hybrid DFT (HSE06) predicts that a pair made of a vacant Al site and Ga replacing Al (Va_Al–Ga_Al) in wurtzite aluminum nitride in P6_3mc (charge -1, spin 1, about C1 symmetry, nucleus: Al with 4 N at 1.86 to 1.89 Å, 3.8 Å from the atom with the most spin, mean of 2 alike) (remark: the isotropic part lacks core polarization) has a ²⁷Al isotropic hyperfine coupling constant of -14.2 MHz and a b(²⁷Al) = (A∥ − A_iso)/2 of 0.64 MHz.
r²SCAN on HSE06 geometries predicts that interstitial Ni in alpha-Al2O3 in R-3c (charge +3, spin 1/2, about Ci symmetry, nucleus: Al with 6 O at 1.80 to 1.98 Å and 1 Ni at 2.28 Å, 2.28 Å from the atom with the most spin, mean of 2 alike) (remark: the isotropic part lacks core polarization) has a ²⁷Al isotropic hyperfine coupling constant of -3.61 MHz and a b(²⁷Al) = (A∥ − A_iso)/2 of 1.14 MHz.